Calculated properties

r²SCAN+rVV10 run on NH3 adsorbed on the clean Ir(111) surface, coverage 0.98 per nm², intact finished: deformation energy of the substrate = 0.06 eV, adsorbate distortion energy = 0.01 eV, interaction term of the adsorption energy, with adsorbate and surface in their deformed geometries = -1.48 eV, change in nonlocal dispersion energy on adsorption = -0.21 eV, zero-point vibrational energy difference upon adsorption = 0.13 eV, highest harmonic ν̃ of the adsorbate = 3535 cm^-1
transition-state theory on optB88-vdW//r²SCAN+rVV10 run on amorphous TiO2 with 4.1 OH per 100 Å² of surface, reaction [C6H6N]* + MoCl5 → Cl* + [C6H6N]MoCl4 at a full inhibitor layer of aniline (bound by aniline + OH* → C6H6N* + H2O; 2.7 per nm²), 1.46 nm² cell, gas at 10 Pa (remark: not checked against measurements; from a constrained structure, not a true saddle; one patch of a glass that a learned potential made; the products lie above the transition state; with estimated vibrations) finished: log10 of the probability of reaction per gas-surface collision at 400 °C = 0.0
optB88-vdW//rev-vdW-DF2 run on HCO* dissociation to CH* and O* on the Co/Si-terminated CoSi(100) surface with 13.7 preadsorbed Si atoms per nm², 1.17 nm² cell (remark: not checked against measurements; the surface itself rearranges) finished: reaction energy with each species adsorbed separately = -1.28 eV
HSE06 (partly with r²SCAN force constants) + T-matrix and Boltzmann transport run on MgO, substitutional Zr impurity at the Mg site, charge +2, no free-carrier scattering (remark: the same calculation in r2SCAN missed its lab check on dopants that give free carriers; the defect's scattering is probably a little low) finished: phononic thermal conductivity at room temperature with 1 × 10¹⁷ defects per cubic centimeter = 54.8 W/m-K, phonon heat conductivity for 1 × 10¹⁸ defects per cubic centimetre at room temperature = 54.6 W/m-K, 300 K lattice thermal conductivity at a defect density of 1E19 cm-3 = 52.3 W/m-K, lattice contribution to the thermal conductivity at room temperature with 1 × 10²⁰ defects per cm³ = 40.1 W/m-K, k_L (300 K, defect conc. 1e21 cm⁻³) = 19.3 W/m-K
r²SCAN+rVV10 run on polar orthorhombic (Pca21) HfO2 with Ba on 3.12% of the cation sites and compensating vacancies on 1.56% of the O sites, (001) film at -1% biaxial strain, one quasi-random Hf31BaO63 cell, single domain, axis 1 the long one and 3 along the polarization as counted from fluorite (remark: not checked against measurements) finished: second-order elastic constant C11 = 425 GPa, second-order elastic constant C22 = 383 GPa, second-order elastic constant C33 = 395 GPa, second-order elastic constant C23 = 132 GPa, second-order elastic constant C13 = 127 GPa, second-order elastic constant C12 = 169 GPa
HSE06 at r²SCAN's lattice run on low quartz (SiO2), substitutional B impurity at the Si site adjacent to Na in an interstitial position, charge +1, C1 symmetry, local vibrational mode: the 2nd highest of 4 (remark: its lab check passed, but had no case like this; may lie within the host's longitudinal optical band) finished: harmonic frequency = 1323 cm^-1
r²SCAN+rVV10 run on AlN(0001) with 0.75 ML OH and 0.25 ML H2O together capping every top Al atom, surface O atom (bonded to 2 H and Al; donating 2 H bonds to O; level with the surface's top heavy atom; one of 3 alike) (remark: the slab has an unscreened polarization field; the surface is metastable, as it has a lower form) finished: minimum bond distance r_min(O–H) = 1.00 Å, d_max(O–H) = 1.03 Å, length of the O–Al bond = 1.84 Å, minimum d(H···A) for hydrogen bonds donated to O = 1.61 Å
ωB97M-V/SMD//B3LYP-D4 run on Si–H oxidation in Si(GeH3)F2–H (SiGe cluster model) by H2O2(aq), 3 further explicit waters, etchant at 1 mol/L, multistep oxidation (remark: this method missed its lab check; probably too high, as this functional overestimates saddles with a long O-O bond) finished: electronic energy of the second transition state relative to the separated reactants (H-O forms, Si-H breaks, O-O breaks and H transfer) = 47.0 kJ/mol
HSE06 (relaxed in HSE06) run on F on O's site in amorphous In-Ga-Zn oxide (In:Ga:Zn = 1:1:2), at an O site originally bonded to Zn at 1.94 Å, Zn at 2.00 Å, In at 2.12 Å, Ga at 2.14 Å, Fermi level at the conduction band minimum, against ½F2 and ½O2 (remark: a learned potential made the glass; not checked against measurements; one site in one model) finished: formation energy in charge state -1 = 0.59 eV
PBEsol + Boltzmann transport with a constant mean free path run on Lu4C7 (space group P2_1/c, No. 14), r2SCAN structure, axes a < c < b (remark: not checked against measurements; its Fermi surface is small, so slight doping could change this greatly; it has a gap, or nearly one, in some functional, so may be no metal) finished: transverse orbital magnetoresistance Δρ/ρ at Bλ = 100 T nm (averaged over three axes) = 1.2 %, transverse orbital magnetoresistance Δρ/ρ at Bλ = 1000 T nm (averaged over three axes) = 74 %, three-axis-averaged longitudinal orbital magnetoresistance at Bλ = 100 T·nm = 0.25 %, three-axis-averaged longitudinal orbital magnetoresistance at Bλ = 1000 T·nm = 2.4 %
ωB97M-V//ωB97X-D3(BJ) run on the reactant complex of the gas-phase insertion AlH(CH3)2 + SiCl2 → Al(SiHCl2)(CH3)2, singlet (remark: not checked against measurements) finished: H_rel (298 K, separated reactants as zero) = -71.2 kJ mol⁻¹
r2SCAN run on single interstitial Rh atom in a-SiO2, charge -1, mean over cells' lowest sites (remark: this method missed its lab check; a learned potential made the glass) finished: distance from Rh to its nearest neighbor = 2.00 Å
r²SCAN+rVV10 run on bare Cu(111), etch step CF4(g) → CF3 (on 1 Cu) + F (on 3 Cu) (CF4 breaking its C-F bond), 0.88 nm² cell finished: F-C separation at the saddle point (bond broken in the reaction) = 1.99 Å, lower bound for the TS imaginary mode (magnitude) = 383 cm^-1
PBEsol ΔSCF on r²SCAN geometries run on amorphous HfO2 film between (0001)-oriented ruthenium electrodes, O atom (bonded to 4 Hf at 2.11 to 2.27 Å; 3.3 Å into the amorphous HfO2 from the electrode's outer plane) in a stack (remark: atoms' shifts narrowly missed their lab check; one small model of the interface; the stack has a lower, rebuilt form; the shift's zero is unsure by a few tenths of an eV) finished: ΔE_B(O 1s) relative to the a-HfO2 average taken 3–5.5 Å from the metal electrode = 0.13 eV, initial-state contribution to the O 1s core-level shift relative to the mean line in the amorphous HfO2 at 3 to 5.5 Å from the metal = 0.24 eV, core-hole screening contribution to the O 1s shift with respect to the average line in the amorphous HfO2 between 3 and 5.5 Å from the metal = -0.11 eV
HSE06 run on theta-Al2O3 (space group C2/m, No. 12), substitutional F impurity at the O site, charge 0, spin 1/2, on the O site with 3 Al at a mean 1.79 Å, about Cs symmetry, nucleus: Al with 6 O at 1.87 to 2.00 Å, 3.35 Å from the atom with the most spin, mean of 2 alike (remark: this charge is never the stable one; the isotropic part lacks core polarization) finished: isotropic ²⁷Al HFCC = 18.1 MHz, axial part b of the aluminum-27 hyperfine interaction (A∥ = A_iso + 2b) = 1.06 MHz
HSE06 (relaxed in HSE06) run on H interstitial in amorphous In-Ga-Zn-O (In:Ga:Zn = 3:1:1) (remark: a learned potential made the glass; the activation energy is too high, to judge by measurements) finished: standard deviation among samples of the long-range migration barrier measured from the deepest site, charge +1 = 0.15 eV
ωB97M-V/SMD//B3LYP-D4 with no outer waters run on the aqueous equilibrium [MoF6(H2O)] + F⁻ ⇌ [MoF7]⁻ + H2O (remark: this method missed its lab check; the method's mean absolute error on like measurements is 8.1 log units) finished: log10 of the stability constant at 25 °C = 23.2, Δ_rG⦵(25 °C) = -132.3 kJ mol⁻¹
LDA run on polar orthorhombic (Pca21) ZrO2 with Si on 6.25% of the cation sites, (001) film at -3% biaxial strain, one quasi-random Zr30Si2O64 cell, uniform polarization reversal with the polar and spacer layers swapping roles (remark: not checked against measurements) finished: polarization switching barrier = 34.1 meV per formula unit, reaction energy of polarization switching, E_final − E_initial, without dopant rearrangement = 0.0 meV per formula unit, ferroelectric polarization P_s along c, half of the total reversal 2P_s = 57.5 μC cm⁻²
transition-state theory on r²SCAN+rVV10 run on bare Ru(0001), reaction HexSH → C6H13S* + H* (by C-H scission; HexSH = hexanethiol), 1.01 nm² cell, gas at 10 Pa (remark: this method missed its lab check on sticking probabilities; a lower path may exist; assumes that the H is carried off; with estimated vibrations) finished: base-10 logarithm of the per-site net rate in s⁻¹ at 150 °C, assuming no competing reactions = 4.3, base-10 logarithm of the per-site net rate in s⁻¹ at 250 °C, assuming no competing reactions = 4.3, base-10 logarithm of the per-site net rate in s⁻¹ at 350 °C, assuming no competing reactions = 4.3, base-10 logarithm of the per-site net rate in s⁻¹ at 450 °C, assuming no competing reactions = 4.3
HSEsol run on ZnO, Zn vacancy, in its lowest form at each charge (remark: not checked against measurements) finished: minimum eigenvalue of the elastic dipole tensor P(q = -2), electron chemical potential at the VBM (positive for a defect that expands the host) = 1.0 eV, elastic dipole P_mid (intermediate eigenvalue, positive for outward expansion of the crystal), charge -2, E_F = VBM = 1.6 eV, highest principal component of the elastic dipole tensor, P_max (charge state -2, Fermi level at the valence band maximum, positive for expansion of the host) = 1.6 eV
r²SCAN on HSE06 geometries run on Si, substitutional Ge impurity adjacent to a substitutional Zn impurity, charge +1, spin 3/2, about C3v symmetry, nucleus: Si with 4 Si at 2.36 Å, 5.95 Å from the atom with the most spin, mean of 6 alike (remark: the ground state is unsure; probably depends on the cell's size; sensitive to the k-mesh) finished: atomic spin population (Voronoi partitioning) = 0.031 electrons
B2GP-PLYP-D3(BJ)//ωB97X-D3(BJ) run on bond scission in a free MnCl(CO)5 molecule to form MnCl(CO)4 and CO (remark: not checked against measurements) finished: bond cleavage energy at 0 K = 1.31 eV
HSE06 (relaxed in HSE06) run on one H sitting in an O vacancy of amorphous In-Zn oxide having In:Zn = 1:1 (remark: a learned potential made the glass; not checked against measurements; in r2SCAN it would probably ionise first at some sites) finished: SD over sites of the lowest one-hop barrier from H on a metal to a hydroxyl, charge state +1 = 0.32 eV
r²SCAN+rVV10 run on bare (010) face of alpha-phase MoO3, etch step ClF3(g) → ClF2 (on 1 O) + F (on 1 Mo) (ClF3 breaking its Cl-F bond), 1.29 nm² cell (remark: the slab may be too thin) finished: F-Cl separation at the saddle point (bond broken in the reaction) = 2.04 Å, lower bound for the TS imaginary mode (magnitude) = 22 cm^-1
optB88-vdW//rev-vdW-DF2 run on F atom transfer from adsorbed SiH3F to the Si-terminated NbSi2(10-12) surface, leaving SiH3* (remark: the same calculation in rev-vdW-DF2 missed its lab check) finished: forward barrier E_a,fwd, referenced to the adsorbed reactant = 0.57 eV, apparent activation energy relative to the gas-phase reactant = -0.28 eV
r2SCAN run on RuAl (space group Pm-3m, No. 221), freestanding [100]-oriented nanowire, 1.47 nm in diameter,, 38 atoms per repeat, as Al19Ru19 (remark: this method missed its lab check on elements' work functions; magnetic here, unlike the bulk, perhaps spuriously) finished: electron work function = 4.34 eV
a collision-limit estimate on PBE0-D3(BJ) run on the gas-phase reaction CHF3 → CF3 + H (remark: not checked against measurements) finished: upper-bound log10 k(p→∞) at 200 °C, with k in s⁻¹ = -30.0, upper-bound log10 k(p→∞) at 300 °C, with k in s⁻¹ = -21.8, upper-bound log10 k(p→∞) at 400 °C, with k in s⁻¹ = -16.0
r2SCAN run on P21/c Hf0.5Zr0.5O2 with 3.12% of the cations replaced by Mg, charge-balanced by O vacancies at 1.56% site concentration, clamped to the polar phase's (111) plane at +3% biaxial strain, in its own lowest orientation, one quasi-random Zr16Hf15MgO63 cell (remark: not checked against measurements) finished: shortest axis of the pseudocubic unit cell = 4.998 Å, intermediate pseudo-cubic cell parameter = 5.161 Å, pseudocubic long-axis length = 5.348 Å
ωB97X-D3(BJ) run on gas-phase ligand exchange between AlCl3 and BH3 to form AlHCl2 and BH2Cl finished: reaction entropy change ΔS at 298 K and a pressure of 1 bar = 21.5 J/(mol K), reaction zero-point energy change ΔE_ZPE = 0.2 kJ mol⁻¹
r²SCAN+rVV10 run on HF adsorbed on bare ZrN(100), coverage 0.73 per nm², reacted: split into F (on Zr) and H (on Zr), 1 F-H bond opened (remark: the program warned about an electronic state) finished: q_Bader(adsorbate), summed over its original atoms = -1.38 e, ΔΦ = 0.91 eV
a collision-limit estimate on PBE0-D3(BJ) run on gas-phase reaction MoO2F2 → MoOF2 + O (remark: not checked against measurements) finished: upper-bound log10 k(p→∞) at 200 °C, with k in s⁻¹ = -47.8, upper-bound log10 k(p→∞) at 300 °C, with k in s⁻¹ = -36.3, upper-bound log10 k(p→∞) at 400 °C, with k in s⁻¹ = -28.2
ωB97M-V//ωB97X-D3(BJ) run on gas-phase protolysis Ru(C2H5)Cp(CO)2 + HCl → RuCpCl(CO)2 + C2H6 (remark: this method missed its lab check on activation energies; one step's saddle wasn't found in DFT) finished: ΔH_TS (298 K, singlet, step 1 of 2, vs. separated reactants) = 76.2 kJ mol⁻¹